HSE run on tetragonal ZnMgSe2 (space group No. 115), Sr dopant on a Zn site (SrZn), an ordered alloy finished: distance from the Sr atom to its nearest neighbour, Se (charge 0) = 2.86 Å, displacement of the Sr atom from the lattice site (charge 0) = 0.01 Å